Formula & Space group & System & Functional & Remark & Result \\
\hline
Cu$_2$AlTeSe$_2$ & Cmc2$_1$ & (1 0 0) surface, 17.7 Å thick layer & r2SCAN & - & E$_{surf}$ 0.34 J/m^2 \\
wurtzite cadmium selenide & P6$_3$mc & Ge$_{\mathrm{Cd}}$ center, site fraction 1/18 & r2SCAN & - & cell parameter a 4.344 Å; cell parameter along the c axis 7.101 Å; mean distance between the dopant and its 4 nearest neighbours 2.708 Å; change in cell volume per atom 0.528 % \\
TaMo & I4/mmm & (1 1 0) surface, 4.8 Å thick layer & r2SCAN+SOC & - & calculated E$_{gap}$ 0.00 eV \\
Ca3Ag2Ge4 & C2/m & (010) surface, 6.5 Å film & PBEsol & - & average nearest-neighbor distance ⟨d$_{NN}$⟩ 2.663 Å; distance between the top and bottom atomic planes of the slab 4.659 Å; minimum nearest-neighbour distance 2.447 Å \\
Zr$_2$FePd$_9$ & P4/mmm & Ta$_{\mathrm{Zr}}$ center, site fraction 1/4 & r2SCAN & - & cell parameter a 3.948 Å; cell parameter along the c axis 11.82 Å; mean distance between the dopant and its 12 nearest neighbours 2.776 Å; change in cell volume per atom -0.821 % \\
MoCo$_5$Pt$_6$ & Immm & - & PBEsol & without LO-TO splitting & ω$_{max}$(Γ) 251 cm^-1 \\
IrCo$_5$Ni & Cm & - & SevenNet-l3i5 (machine-learned potential) & - & volume 11.7 Å^3/atom \\
Te$_4$O$_9$ & R$\bar{3}$ & Ir$_{\mathrm{Te}}$ center (6-fold site), site fraction 1/16 & HSE06 & doubtful: it includes the strain energy of another functional's geometry & substitutional energy 2.45 eV \\